non-crystalline Ga-Zn oxide of metal composition Ga:Zn = 1:2, O atom (bonded to 1 Ga and 2 Zn; 2.69 Å from the defect) at an O vacancy (charge 0; the missing O was bonded to 1 Ga and 3 Zn; nearest metals Zn at 1.4 Å, Ga at 1.7 Å, Zn at 1.9 Å, Zn at 2.4 Å and Zn at 3.4 Å) by DFT-r2SCAN (remark: not checked against measurements; a learned potential made the glass; with the core hole its sign may differ) => O 1s XPS binding energy shift (initial-state approximation) referenced to the mean of all O sites in the defect-free film -0.23 eV, O 1s binding energy shift in the initial-state approximation, relative to the same atom without the defect 0.19 eV
amorphous Ga-Zn oxide (Ga:Zn = 1:5), O atom (bonded to 1 Ga and 2 Zn; 3.02 Å from the defect) at an O vacancy (charge +2; the missing O was bonded to 1 Ga and 3 Zn; nearest metals Zn at 1.8 Å, Zn at 2.1 Å, Zn at 2.3 Å, Ga at 2.5 Å and Zn at 3.2 Å) by DFT-r2SCAN (remark: not checked against measurements; a learned potential made the glass; without the cell's charged background, about 0.2 eV higher per unit of positive charge; with the core hole its sign may differ) => O 1s XPS binding energy shift (initial-state approximation) referenced to the mean of all O sites in the defect-free film -0.31 eV, O 1s binding energy shift in the initial-state approximation, relative to the same atom without the defect -0.08 eV
amorphous In2O3, O atom (bonded to 4 In; 3.90 Å from the defect) at an O vacancy with one H 3.3 Å away (charge -1; as H on metal; the missing O was bonded to 3 In; the metals nearest to the vacant site are In at 1.4 Å, In at 1.9 Å, In at 2.3 Å, In at 3.1 Å and In at 3.8 Å) by DFT-r2SCAN (remark: not checked against measurements; a learned potential made the glass; metals trap two of the electrons, and in HSE06 such forms are almost never as stable as charge +1; without the cell's charged background, about 0.2 eV higher per unit of positive charge; with the core hole its sign may differ) => O 1s XPS binding energy shift (initial-state approximation) referenced to the mean of all O sites in the defect-free film 0.30 eV, O 1s binding energy shift in the initial-state approximation, relative to the same atom without the defect 0.06 eV
melt-quenched amorphous InGaZnO4 (quench rate 3 K/ps), O atom (bonded to 2 In and 1 Ga; to 2 In, 1 Ga and 1 Zn without the defect; 3.45 Å from the defect) at interstitial H (charge +1; as a hydroxyl; nearest metals Zn at 2.3 Å, Zn at 2.4 Å, Zn at 2.5 Å, Ga at 2.6 Å and In at 2.9 Å) by DFT-r2SCAN (remark: not checked against measurements; a learned potential made the glass; includes a lasting rearrangement of the glass; without the cell's charged background, about 0.2 eV higher per unit of positive charge; with the core hole its sign may differ) => O 1s XPS binding energy shift (initial-state approximation) referenced to the mean of all O sites in the defect-free film -0.87 eV, O 1s binding energy shift in the initial-state approximation, relative to the same atom without the defect -0.36 eV
In-Ga-Zn oxide (amorphous, 4:2:3 metal atomic ratio), O atom (bonded to 3 In and 1 Zn; 2.55 Å from the defect) at an O vacancy holding one H (charge -1; as H on metal; the missing O was bonded to 3 In and 1 Zn; nearest metals In at 2.0 Å, In at 2.0 Å, Zn at 2.3 Å, In at 2.7 Å and Zn at 3.2 Å) by DFT-r2SCAN (remark: not checked against measurements; a learned potential made the glass; it may ionize in a larger cell; metals trap two of the electrons, and in HSE06 such forms are almost never as stable as charge +1; without the cell's charged background, about 0.2 eV higher per unit of positive charge; with the core hole its sign may differ) => O 1s XPS binding energy shift (initial-state approximation) referenced to the mean of all O sites in the defect-free film -0.12 eV, O 1s binding energy shift in the initial-state approximation, relative to the same atom without the defect -0.20 eV
In-Ga-Zn oxide (amorphous, 5:1:6 metal atomic ratio), O atom (bonded to 1 In and 3 Zn; 3.43 Å from the defect) at an O vacancy holding one H (charge +1; as H on metal; the missing O was bonded to 1 In and 2 Zn; nearest metals Zn at 1.9 Å, Zn at 2.0 Å, In at 2.3 Å, Zn at 2.8 Å and Zn at 3.1 Å) by DFT-r2SCAN (remark: not checked against measurements; a learned potential made the glass; includes a lasting rearrangement of the glass; without the cell's charged background, about 0.2 eV higher per unit of positive charge; with the core hole its sign may differ) => O 1s XPS binding energy shift (initial-state approximation) referenced to the mean of all O sites in the defect-free film -0.18 eV, O 1s binding energy shift in the initial-state approximation, relative to the same atom without the defect 0.04 eV
amorphous Ga-Zn oxide (Ga:Zn = 5:1), O atom (bonded to 2 Ga and 1 Zn; 3.79 Å from the defect) at interstitial H (charge -1; as a hydroxyl; nearest metals Ga at 2.3 Å, Ga at 2.4 Å, Ga at 2.6 Å, Zn at 2.7 Å and Ga at 3.1 Å) by DFT-r2SCAN (remark: not checked against measurements; a learned potential made the glass; metals trap two of the electrons; without the cell's charged background, about 0.2 eV higher per unit of positive charge; with the core hole its sign may differ) => O 1s XPS binding energy shift (initial-state approximation) referenced to the mean of all O sites in the defect-free film -0.45 eV, O 1s binding energy shift in the initial-state approximation, relative to the same atom without the defect -0.50 eV
non-crystalline In-Zn oxide of metal composition In:Zn = 5:1, O atom (neighbours Zn at 1.86 Å (which has 4 O), In at 2.03 Å (5 O), In at 2.12 Å (5 O); 2.11 Å from the defect) at an O vacancy (charge +2; the missing O was bonded to 3 In; nearest metals In at 2.1 Å, In at 2.1 Å, In at 2.7 Å, Zn at 3.0 Å and In at 3.8 Å) by DFT-r2SCAN (remark: not checked against measurements; a learned potential made the glass; without the cell's charged background, about 0.2 eV higher per unit of positive charge; with the core hole its sign may differ) => O 1s XPS binding energy shift (initial-state approximation) referenced to the mean of all O sites in the defect-free film 0.48 eV, O 1s binding energy shift in the initial-state approximation, relative to the same atom without the defect 0.47 eV
In-Ga-Zn oxide (amorphous, 1:3:6 metal atomic ratio), O atom (bonded to 2 Ga and 1 Zn; 3.78 Å from the defect) at an O vacancy (charge +2; the missing O was bonded to 2 Ga and 1 Zn; nearest metals Ga at 2.0 Å, Zn at 2.5 Å, Zn at 3.1 Å, Ga at 3.2 Å and Zn at 3.4 Å) by DFT-r2SCAN (remark: not checked against measurements; a learned potential made the glass; includes a lasting rearrangement of the glass; without the cell's charged background, about 0.2 eV higher per unit of positive charge; with the core hole its sign may differ) => O 1s XPS binding energy shift (initial-state approximation) referenced to the mean of all O sites in the defect-free film 0.42 eV, O 1s binding energy shift in the initial-state approximation, relative to the same atom without the defect 0.56 eV
In-Ga-Zn oxide (amorphous, 2:1:2 metal atomic ratio), O atom (bonded to 1 Ga and 3 Zn; 3.14 Å from the defect) at an O vacancy holding one H (charge +1; as H on metal; the missing O was bonded to 1 Ga and 3 Zn; nearest metals Zn at 2.0 Å, Zn at 2.2 Å, Ga at 2.3 Å, Zn at 2.7 Å and Zn at 3.3 Å) by DFT-r2SCAN (remark: not checked against measurements; a learned potential made the glass; without the cell's charged background, about 0.2 eV higher per unit of positive charge; with the core hole its sign may differ) => O 1s XPS binding energy shift (initial-state approximation) referenced to the mean of all O sites in the defect-free film -0.05 eV, O 1s binding energy shift in the initial-state approximation, relative to the same atom without the defect 0.30 eV
non-crystalline In-Ga oxide of metal composition In:Ga = 1:5, O atom (bonded to 3 Ga; 3.68 Å from the defect) at an O vacancy with two H 4.2 and 7.2 Å away (charge +2; as one H on metal and a hydroxyl; the missing O was bonded to 3 Ga; the metals nearest to the vacant site are Ga at 1.9 Å, Ga at 2.2 Å, Ga at 2.3 Å, Ga at 3.0 Å and Ga at 3.0 Å) by DFT-r2SCAN (remark: not checked against measurements; a learned potential made the glass; without the cell's charged background, about 0.2 eV higher per unit of positive charge; with the core hole its sign may differ) => O 1s XPS binding energy shift (initial-state approximation) referenced to the mean of all O sites in the defect-free film 0.46 eV, O 1s binding energy shift in the initial-state approximation, relative to the same atom without the defect 0.36 eV
non-crystalline In-Zn oxide of metal composition In:Zn = 1:2, O atom (bonded to 3 In; to 2 In and 1 Zn without the defect; 3.83 Å from the defect) at interstitial H (charge -1; as a hydroxyl; nearest metals Zn at 2.4 Å, Zn at 2.4 Å, In at 2.6 Å, In at 2.7 Å and Zn at 2.7 Å) by DFT-r2SCAN (remark: not checked against measurements; a learned potential made the glass; it may ionize in a larger cell; metals trap two of the electrons, and in HSE06 such forms are almost never as stable as charge +1; includes a lasting rearrangement of the glass; without the cell's charged background, about 0.2 eV higher per unit of positive charge; with the core hole its sign may differ) => O 1s XPS binding energy shift (initial-state approximation) referenced to the mean of all O sites in the defect-free film -0.49 eV, O 1s binding energy shift in the initial-state approximation, relative to the same atom without the defect -0.70 eV
amorphous In-Ga-Zn oxide (In:Ga:Zn = 2:1:3), O atom (bonded to 1 In and 3 Zn; to 2 In and 2 Zn without the defect; 3.73 Å from the defect) at an O vacancy holding one H (charge -1; as H on metal; the missing O was bonded to 3 In and 1 Zn; nearest metals In at 2.0 Å, In at 2.1 Å, Zn at 2.4 Å, Zn at 3.2 Å and Zn at 3.2 Å) by DFT-r2SCAN (remark: not checked against measurements; a learned potential made the glass; it may ionize in a larger cell; metals trap two of the electrons, and in HSE06 such forms are almost never as stable as charge +1; includes a lasting rearrangement of the glass; without the cell's charged background, about 0.2 eV higher per unit of positive charge; with the core hole its sign may differ) => O 1s XPS binding energy shift (initial-state approximation) referenced to the mean of all O sites in the defect-free film -0.35 eV, O 1s binding energy shift in the initial-state approximation, relative to the same atom without the defect 0.07 eV
non-crystalline In-Ga oxide of metal composition In:Ga = 2:1, O atom (bonded to 3 In; 1.67 Å from the defect) at interstitial H (charge +1; as a hydroxyl; nearest metals In at 2.3 Å, In at 2.6 Å, In at 2.7 Å, In at 2.7 Å and Ga at 3.0 Å) by DFT-r2SCAN (remark: not checked against measurements; a learned potential made the glass; without the cell's charged background, about 0.2 eV higher per unit of positive charge; with the core hole its sign may differ) => O 1s XPS binding energy shift (initial-state approximation) referenced to the mean of all O sites in the defect-free film -0.24 eV, O 1s binding energy shift in the initial-state approximation, relative to the same atom without the defect 0.34 eV
In-Ga-Zn oxide (amorphous, 10:1:1 metal atomic ratio), O atom (of a hydroxyl; neighbours In at 2.12 Å (which has 5 O), Zn at 2.17 Å (4 O), In at 2.35 Å (6 O); H at 0.987 Å; 0.99 Å from the defect) at interstitial H (charge -1; as a hydroxyl; nearest metals In at 2.3 Å, Zn at 2.4 Å, In at 2.5 Å, In at 2.7 Å and In at 2.9 Å) by DFT-r2SCAN (remark: not checked against measurements; a learned potential made the glass; it may ionize in a larger cell; metals trap two of the electrons, and in HSE06 such forms are almost never as stable as charge +1; includes a lasting rearrangement of the glass; without the cell's charged background, about 0.2 eV higher per unit of positive charge; with the core hole its sign may differ) => O 1s XPS binding energy shift (initial-state approximation) referenced to the mean of all O sites in the defect-free film 0.87 eV, O 1s binding energy shift in the initial-state approximation, relative to the same atom without the defect 1.12 eV
amorphous form of Ga2O3, O atom (bonded to 3 Ga; 3.51 Å from the defect) at an O vacancy (charge +2; the missing O was bonded to 3 Ga; nearest metals Ga at 2.1 Å, Ga at 2.2 Å, Ga at 3.0 Å, Ga at 3.1 Å and Ga at 3.3 Å) by DFT-r2SCAN (remark: not checked against measurements; a learned potential made the glass; without the cell's charged background, about 0.2 eV higher per unit of positive charge; with the core hole its sign may differ) => O 1s XPS binding energy shift (initial-state approximation) referenced to the mean of all O sites in the defect-free film 0.66 eV, O 1s binding energy shift in the initial-state approximation, relative to the same atom without the defect 0.42 eV
amorphous In-Ga-Zn oxide (In:Ga:Zn = 2:3:1), O atom (bonded to 1 In, 1 Ga and 2 Zn; 2.90 Å from the defect) at an O vacancy holding one H (charge +1; as H on metal; the missing O was bonded to 2 Ga and 1 Zn; nearest metals Ga at 1.7 Å, Zn at 2.2 Å, Ga at 2.2 Å, Zn at 2.8 Å and Ga at 3.2 Å) by DFT-r2SCAN (remark: not checked against measurements; a learned potential made the glass; includes a lasting rearrangement of the glass; without the cell's charged background, about 0.2 eV higher per unit of positive charge; with the core hole its sign may differ) => O 1s XPS binding energy shift (initial-state approximation) referenced to the mean of all O sites in the defect-free film 0.17 eV, O 1s binding energy shift in the initial-state approximation, relative to the same atom without the defect 0.17 eV
In-Ga-Zn oxide (amorphous, 1:1:4 metal atomic ratio), O atom (bonded to 1 In, 1 Ga and 2 Zn; 3.54 Å from the defect) at an O vacancy holding two H (charge +2; as one H on metal and a hydroxyl; the missing O was bonded to 2 In and 2 Zn; nearest metals In at 1.9 Å, Zn at 2.1 Å, Zn at 2.2 Å, Ga at 3.1 Å and In at 3.2 Å) by DFT-r2SCAN (remark: not checked against measurements; a learned potential made the glass; without the cell's charged background, about 0.2 eV higher per unit of positive charge; with the core hole its sign may differ) => O 1s XPS binding energy shift (initial-state approximation) referenced to the mean of all O sites in the defect-free film 0.19 eV, O 1s binding energy shift in the initial-state approximation, relative to the same atom without the defect -0.12 eV
non-crystalline Ga-Zn oxide of metal composition Ga:Zn = 2:1, O atom (bonded to 2 Ga and 1 Zn; 2.73 Å from the defect) at interstitial H (charge +1; as a hydroxyl; nearest metals Zn at 2.3 Å, Ga at 2.4 Å, Zn at 2.8 Å, Ga at 3.0 Å and Ga at 3.1 Å) by DFT-r2SCAN (remark: not checked against measurements; a learned potential made the glass; without the cell's charged background, about 0.2 eV higher per unit of positive charge; with the core hole its sign may differ) => O 1s XPS binding energy shift (initial-state approximation) referenced to the mean of all O sites in the defect-free film 0.09 eV, O 1s binding energy shift in the initial-state approximation, relative to the same atom without the defect 0.09 eV
amorphous In-Zn oxide (In:Zn = 1:5), O atom (bonded to 1 In and 3 Zn; 3.13 Å from the defect) at interstitial H (charge -1; as H on metal; nearest metals Zn at 1.7 Å, Zn at 1.7 Å, Zn at 1.7 Å, Zn at 3.3 Å and Zn at 3.4 Å) by DFT-r2SCAN (remark: not checked against measurements; a learned potential made the glass; usually not the lowest form at this charge; without the cell's charged background, about 0.2 eV higher per unit of positive charge; with the core hole its sign may differ) => O 1s XPS binding energy shift (initial-state approximation) referenced to the mean of all O sites in the defect-free film 0.22 eV, O 1s binding energy shift in the initial-state approximation, relative to the same atom without the defect 0.01 eV
non-crystalline In-Zn oxide of metal composition In:Zn = 1:3, O atom (bonded to 1 In and 3 Zn; 2.75 Å from the defect) at interstitial H (charge -1; as a hydroxyl; nearest metals Zn at 2.3 Å, Zn at 2.4 Å, Zn at 2.4 Å, In at 2.7 Å and Zn at 2.8 Å) by DFT-r2SCAN (remark: not checked against measurements; a learned potential made the glass; it may ionize in a larger cell; metals trap two of the electrons, and in HSE06 such forms are almost never as stable as charge +1; includes a lasting rearrangement of the glass; without the cell's charged background, about 0.2 eV higher per unit of positive charge; with the core hole its sign may differ) => O 1s XPS binding energy shift (initial-state approximation) referenced to the mean of all O sites in the defect-free film -0.28 eV, O 1s binding energy shift in the initial-state approximation, relative to the same atom without the defect -0.24 eV
non-crystalline Ga-Zn oxide of metal composition Ga:Zn = 1:1, O atom (bonded to 1 Ga and 2 Zn; 2.71 Å from the defect) at an O vacancy with one H 3.9 Å away (charge -1; as H on metal; the missing O was bonded to 3 Ga; the metals nearest to the vacant site are Ga at 1.3 Å, Ga at 1.5 Å, Zn at 1.8 Å, Zn at 3.2 Å and Zn at 3.3 Å) by DFT-r2SCAN (remark: not checked against measurements; a learned potential made the glass; metals trap two of the electrons; without the cell's charged background, about 0.2 eV higher per unit of positive charge; with the core hole its sign may differ) => O 1s XPS binding energy shift (initial-state approximation) referenced to the mean of all O sites in the defect-free film -0.41 eV, O 1s binding energy shift in the initial-state approximation, relative to the same atom without the defect -0.10 eV
non-crystalline In-Zn oxide of metal composition In:Zn = 2:1, O atom (bonded to 4 In; 2.94 Å from the defect) at an O vacancy (charge 0; the missing O was bonded to 4 In; nearest metals In at 2.0 Å, In at 2.0 Å, In at 2.5 Å, In at 2.6 Å and In at 3.3 Å) by DFT-r2SCAN (remark: not checked against measurements; a learned potential made the glass; it may ionize in a larger cell; includes a lasting rearrangement of the glass; with the core hole its sign may differ) => O 1s XPS binding energy shift (initial-state approximation) referenced to the mean of all O sites in the defect-free film 0.50 eV, O 1s binding energy shift in the initial-state approximation, relative to the same atom without the defect 0.25 eV
amorphous In-Ga-Zn oxide (In:Ga:Zn = 1:1:2), O atom (bonded to 2 In, 1 Ga and 1 Zn; 3.30 Å from the defect) at an O vacancy holding one H (charge +1; as H on metal; the missing O was bonded to 1 In and 2 Zn; nearest metals Zn at 1.9 Å, Zn at 1.9 Å, In at 2.8 Å, Ga at 3.2 Å and Ga at 3.4 Å) by DFT-r2SCAN (remark: not checked against measurements; a learned potential made the glass; without the cell's charged background, about 0.2 eV higher per unit of positive charge; with the core hole its sign may differ) => O 1s XPS binding energy shift (initial-state approximation) referenced to the mean of all O sites in the defect-free film 0.99 eV, O 1s binding energy shift in the initial-state approximation, relative to the same atom without the defect 0.10 eV
In-Ga-Zn oxide (amorphous, 1:2:1 metal atomic ratio), O atom (bonded to 2 Ga and 1 Zn; 3.39 Å from the defect) at an O vacancy (charge +2; the missing O was bonded to 2 Ga and 1 Zn; nearest metals Ga at 2.5 Å, Zn at 2.7 Å, Ga at 2.7 Å, Ga at 2.9 Å and Ga at 3.1 Å) by DFT-r2SCAN (remark: not checked against measurements; a learned potential made the glass; without the cell's charged background, about 0.2 eV higher per unit of positive charge; with the core hole its sign may differ) => O 1s XPS binding energy shift (initial-state approximation) referenced to the mean of all O sites in the defect-free film 0.33 eV, O 1s binding energy shift in the initial-state approximation, relative to the same atom without the defect 0.07 eV
non-crystalline In-Ga oxide of metal composition In:Ga = 1:2, O atom (bonded to 1 In and 2 Ga; 3.06 Å from the defect) at an O vacancy holding one H (charge +1; as H on metal; the missing O was bonded to 2 In and 1 Ga; nearest metals Ga at 1.9 Å, In at 2.7 Å, Ga at 3.0 Å, Ga at 3.2 Å and In at 3.2 Å) by DFT-r2SCAN (remark: not checked against measurements; a learned potential made the glass; without the cell's charged background, about 0.2 eV higher per unit of positive charge; with the core hole its sign may differ) => O 1s XPS binding energy shift (initial-state approximation) referenced to the mean of all O sites in the defect-free film -0.45 eV, O 1s binding energy shift in the initial-state approximation, relative to the same atom without the defect -0.06 eV
In-Ga-Zn oxide (amorphous, 4:1:1 metal atomic ratio), O atom (bonded to 3 In; 3.15 Å from the defect) at an O vacancy (charge +2; the missing O was bonded to 4 In; nearest metals In at 2.0 Å, In at 2.6 Å, In at 2.6 Å, In at 2.7 Å and In at 3.6 Å) by DFT-r2SCAN (remark: not checked against measurements; a learned potential made the glass; includes a lasting rearrangement of the glass; without the cell's charged background, about 0.2 eV higher per unit of positive charge; with the core hole its sign may differ) => O 1s XPS binding energy shift (initial-state approximation) referenced to the mean of all O sites in the defect-free film 0.28 eV, O 1s binding energy shift in the initial-state approximation, relative to the same atom without the defect 0.17 eV
In-Ga-Zn oxide (amorphous, 3:2:1 metal atomic ratio), O atom (bonded to 1 In, 1 Ga and 1 Zn; 3.31 Å from the defect) at interstitial H (charge -1; as H on metal; nearest metals Zn at 1.7 Å, In at 2.0 Å, Ga at 3.0 Å, In at 3.3 Å and Zn at 3.4 Å) by DFT-r2SCAN (remark: not checked against measurements; a learned potential made the glass; usually not the lowest form at this charge; includes a lasting rearrangement of the glass; without the cell's charged background, about 0.2 eV higher per unit of positive charge; with the core hole its sign may differ) => O 1s XPS binding energy shift (initial-state approximation) referenced to the mean of all O sites in the defect-free film -0.24 eV, O 1s binding energy shift in the initial-state approximation, relative to the same atom without the defect -0.07 eV
In-Ga-Zn oxide (amorphous, 5:1:3 metal atomic ratio), O atom (bonded to 2 In and 2 Zn; 3.14 Å from the defect) at an O vacancy (charge 0; the missing O was bonded to 2 In and 2 Zn; nearest metals Zn at 1.6 Å, Zn at 1.7 Å, In at 2.0 Å, In at 2.3 Å and Ga at 3.3 Å) by DFT-r2SCAN (remark: not checked against measurements; a learned potential made the glass; the structure isn't a minimum in HSE06; with the core hole its sign may differ) => O 1s XPS binding energy shift (initial-state approximation) referenced to the mean of all O sites in the defect-free film -0.01 eV, O 1s binding energy shift in the initial-state approximation, relative to the same atom without the defect 0.08 eV
In-Ga-Zn oxide (amorphous, 1:4:1 metal atomic ratio), O atom (bonded to 1 In and 2 Ga; 2.95 Å from the defect) at an O vacancy (charge +2; the missing O was bonded to 3 Ga; nearest metals Ga at 2.4 Å, Ga at 2.7 Å, Ga at 2.9 Å, Ga at 3.3 Å and Ga at 3.5 Å) by DFT-r2SCAN (remark: not checked against measurements; a learned potential made the glass; without the cell's charged background, about 0.2 eV higher per unit of positive charge; with the core hole its sign may differ) => O 1s XPS binding energy shift (initial-state approximation) referenced to the mean of all O sites in the defect-free film -0.36 eV, O 1s binding energy shift in the initial-state approximation, relative to the same atom without the defect 0.05 eV
In-Ga-Zn oxide (amorphous, 1:3:2 metal atomic ratio), O atom (bonded to 2 Ga and 1 Zn; 3.36 Å from the defect) at an O vacancy (charge 0; the missing O was bonded to 1 In, 2 Ga and 1 Zn; nearest metals In at 1.6 Å, Ga at 2.0 Å, Zn at 2.1 Å, Ga at 2.2 Å and Zn at 3.6 Å) by DFT-r2SCAN (remark: not checked against measurements; a learned potential made the glass; with the core hole its sign may differ) => O 1s XPS binding energy shift (initial-state approximation) referenced to the mean of all O sites in the defect-free film -0.02 eV, O 1s binding energy shift in the initial-state approximation, relative to the same atom without the defect 0.13 eV
In-Ga-Zn oxide (amorphous, 3:1:1 metal atomic ratio), O atom (bonded to 2 In and 1 Ga; 2.01 Å from the defect) at interstitial H (charge -1; as a hydroxyl; nearest metals Ga at 2.5 Å, In at 2.6 Å, In at 2.7 Å, Zn at 2.8 Å and In at 2.8 Å) by DFT-r2SCAN (remark: not checked against measurements; a learned potential made the glass; it may ionize in a larger cell; metals trap two of the electrons, and in HSE06 such forms are almost never as stable as charge +1; without the cell's charged background, about 0.2 eV higher per unit of positive charge; with the core hole its sign may differ) => O 1s XPS binding energy shift (initial-state approximation) referenced to the mean of all O sites in the defect-free film 0.17 eV, O 1s binding energy shift in the initial-state approximation, relative to the same atom without the defect -0.04 eV